First-principles data

With r2SCAN-D4//ωB97X-D3(BJ), we obtain for the PH<sub>3</sub>⁺ + In + 2e⁻ fragmentation channel of gas-phase In(PH<sub>3</sub>) under electron ionization (remark: not checked against measurements) a thermochemical threshold at 0 K of 9.87 eV.
With B2GP-PLYP-D3(BJ)//ωB97X-D3(BJ), we obtain for gaseous InMe3(SMe2) (name: (dimethyl sulfide)trimethylindium) (remark: not checked against measurements; the ion is at best metastable; a dipole-bound anion wouldn't show in this basis) an adiabatic electron affinity (anion is a weakly bound complex of fragments) of -0.17 eV.
Calculations on the C<sub>Si</sub>-Mg<sub>Si</sub> complex in beta-N<sub>4</sub>Si<sub>3</sub> (charge -2, atom: N with 1 C at 1.32 Å, 1 Si at 1.72 Å and 1 Mg at 2.02 Å, 1.3 Å from the defect) with HSE06 ΔSCF on r2SCAN geometries (remark: such values missed their lab check) yield a N 1s binding energy shift with respect to the corresponding site in the pristine bulk of -1.08 eV and a N 1s XPS chemical shift vs. the mean of all nitrogen sites in the defect-free crystal of -0.98 eV.
Calculations on MoCl5 adsorbed on a full inhibitor layer of butylphosphonic acid (bound by BuPO3H2 + OH* → PC4H10O3* + H2O; 4.7 per nm²) on amorphous Ta<sub>2</sub>O<sub>5</sub> with 4.7×10¹⁴ OH/cm² (surface cell area 1.27 nm²) with transition-state theory on HSE06-D3(BJ)//r2SCAN+rVV10 (remark: not checked against measurements; one patch of a glass that a learned potential made; the slab has a lower form; with estimated vibrations) yield an Arrhenius activation energy E<sub>a</sub>,des for desorption of the intact molecule, T = 400 °C of 0.57 eV, a log10[k<sub>des</sub>,mol (s⁻¹)] at 250 °C of 11.1, a log10[k<sub>des</sub>,mol (s⁻¹)] at 400 °C of 12.3 and a log10[k<sub>des</sub>,mol (s⁻¹)] at 550 °C of 13.1.
Calculations on the aqueous oxidation of the Si-Si bond of SiF-Si across the dimer of a nine-atom cage cut from Si(100) and capped with H (a cluster model of silicon) by peracetic acid (3 more waters included explicitly, 1 mol dm⁻³ etchant, oxidation proceeds stepwise) with ωB97M-V/SMD//B3LYP-D4 (remark: this method missed its lab check) yield a largest free energy barrier at 25 °C measured from the reactants or any preceding minimum of 69.9 kJ/mol, a per-bond log10 TST rate (rate in s⁻¹) for 1 M etchant at T = 25 °C of 0.5 and a log_10 of the per-bond second-order Eyring rate constant (M⁻¹ s⁻¹) at 25 °C in the dilute limit of 0.5.
With HSE06 ΔSCF, we obtain for an O atom (bonded to 1 Al at 1.80 Å and 2 Hf at 2.01 to 2.27 Å; 4.9 Å from the defect's centre; 1.6 Å into the amorphous HfO2 from the interface) at an O vacancy (charge 0; 1.0 Å into the amorphous Al2O3 from the interface) in a stack of a-HfO<sub>2</sub>-coated a-Al<sub>2</sub>O<sub>3</sub> (remark: atoms' shifts narrowly missed their lab check; one small model of the interface) a core-level shift (CLS) of O 1s from its mean binding energy inside the pristine (defect-free) amorphous HfO<sub>2</sub> of 0.03 eV.
Calculations on the elementary step MoO(OH)Cl<sub>2</sub>* + H* → MoOCl<sub>2</sub>* + H<sub>2</sub>O* on Mo(321) with harmonic transition-state theory on r2SCAN+rVV10//rev-vdW-DF2 (remark: the same calculation in rev-vdW-DF2 missed its lab check on barriers; only an estimate, as no saddle converged; further bonds break past the saddle) yield a log10 of the forward rate constant in s⁻¹ at 200 °C, per site at unit coverages of -6.1, a log10 of the forward rate constant in s⁻¹ at 300 °C, per site at unit coverages of -2.5, a log10 of the forward rate constant in s⁻¹ at 400 °C, per site at unit coverages of 0.0 and a log10 of the reverse rate constant in s⁻¹ at 300 °C, per site at unit coverages of 10.2.
With scalar-relativistic r2SCAN, we obtain for an isolated pair of neutral Y and I atoms (lowest electronic state found, relative to the separate atoms) (remark: not checked against measurements) an E<sub>int</sub> at R = 1.4 Å of 60.51 eV, an E<sub>int</sub> at R = 1.5 Å of 42.48 eV, an E<sub>int</sub> at R = 1.6 Å of 29.18 eV, an E<sub>int</sub> at R = 1.8 Å of 12.33 eV, an E<sub>int</sub> at R = 2 Å of 3.589 eV and an E<sub>int</sub> at R = 2.2 Å of -0.776 eV.
Calculations on the gas-phase reaction SnMe3(hmds) → SnMe3 + hmds (hmds: bis(trimethylsilyl)amido) with ωB97M(2)//PBE0-D3(BJ) (remark: not checked against measurements) yield a bond dissociation energy at 298 K (as an enthalpy) of 358.4 kJ/mol.
Calculations on Ge in place of one Ir atom 1.8 Å below the Ir(100) surface with r2SCAN+rVV10 on rescaled rev-vdW-DF2 geometries (remark: the same calculation in rev-vdW-DF2 missed its lab check on pure metals; the real surface reconstructs, unlike this one; metastable, as the impurity lies over 1 eV lower away from the site) yield an energy to replace one iridium atom with germanium using the elemental solids as reservoirs of 0.34 eV and an energy of segregation from the corresponding site 3.8 Å deep to this site (negative if favorable) of -0.14 eV.
Calculations on O_i defect in amorphous In-Ga-Zn oxide, cation ratio In:Ga:Zn = 4:2:3 (at a site where it rests at charge 0 as a peroxide ion, with O bonded to Zn at 1.91 Å, Zn at 2.05 Å, and O bonded to In at 2.13 Å, In at 2.28 Å, In at 2.52 Å, Fermi level at the conduction band minimum, against ½O2) with HSE06 (relaxed in HSE06) (remark: a learned potential made the glass; not checked against measurements, and a related check on crystals missed; one site in one model) yield a formation energy at charge 0 of 0.70 eV, a formation energy at charge -1 of 1.15 eV and a formation energy at charge -2 of 0.07 eV.
Calculations on the second intermediate in the aqueous cleavage of the Ge-H bond of Ge(SiH3)(OH)2-H (a cluster model of SiGe) by OH⁻ (3 further explicit waters, etchant at 1 mol/L, associative path; at this point: with the bond broken and a new group on the center) with ωB97M-V/SMD//B3LYP-D4 yield an IAO net charge q(Ge) of the central atom of 1.29 e and a q<sub>IAO</sub>(leaving H) of -0.54 e.
With rev-vdW-DF2, we obtain for SiH<sub>2</sub>I on the Ni/Si-terminated NiSi(111) surface at an initial Si adatom coverage of 2.6 nm⁻² (supercell area of 1.16 nm²) a shortest Si-Si bond length at the adsorbate/surface interface of 2.35 Å, a length of the Si–H bond in the adsorbed state of 1.49 Å and a length of the Si–I bond in the adsorbed state of 2.48 Å.
Calculations on an ordered monolayer of the amine C18H39N (R-NH2 → RNH2*, R = octadecyl) on clean (100) facet of TiN (3.74 molecules per square nanometre, with 1 in the computational cell) with BEEF-vdW on rev-vdW-DF2 geometries (remark: not checked against measurements) yield a ΔE<sub>rxn</sub> per molecule (vs uncoated surface + gas, negative if favourable) of -1.65 eV and a substrate workfunction (WF) before SAM deposition of 3.15 eV.
Calculations on an O atom (bonded to 2 In and 1 Zn; 3.28 Å from the defect) at interstitial H (charge -1; as a hydroxyl; nearest metals Zn at 2.4 Å, Zn at 2.6 Å, Zn at 2.7 Å, Zn at 2.7 Å and Zn at 2.9 Å) in amorphous In-Zn mixed oxide with a molar In-to-Zn ratio of 1:1 with HSE06 on r2SCAN geometries (remark: such values missed their lab check; a learned potential made the glass; it may ionize in a larger cell; metals trap two of the electrons, and in HSE06 such forms are almost never as stable as charge +1; includes a lasting rearrangement of the glass) yield an electric quadrupole coupling constant C_Q of the O-17 nucleus of 4.27 MHz.
Calculations on the gas-phase dissociative electron attachment e⁻ + ZnH(CF3) → Zn(CF3)⁻ + H with CCSD(T)//ωB97X-D3(BJ) (remark: not checked against measurements) yield a thermochemical threshold at 0 K of 1.58 eV.